| crystal | case | method | remark | result |
|---|---|---|---|---|
| an O vacancy in amorphous In-Ga-Zn oxide (In:Ga:Zn = 2:3:1) | 174-atom sample no. 7 | r²SCAN + transition-state theory | a learned potential made the glass; not checked against measurements; a lower path may be missing | log₁₀ Dq (cm² s⁻¹), q = +2, at 100 °C -21.0; log₁₀ Dq (cm² s⁻¹), q = +2, at 200 °C -16.8; log₁₀ Dq (cm² s⁻¹), q = +2, at 300 °C -14.1; log₁₀ Dq (cm² s⁻¹), q = +2, at 400 °C -12.2 |
| Ge in place of one Si atom in the top plane of the Si-terminated TaSi2(10-12) surface | - | r²SCAN+rVV10 on rescaled rev-vdW-DF2 geometries | the same calculation in rev-vdW-DF2 missed its lab check on pure metals | formation energy of substitutional Ge on the Si site (referenced to the elemental solids) -0.14 eV; segregation energy relative to the equivalent site 4.2 Å below the surface (negative if this site is favored) -0.60 eV |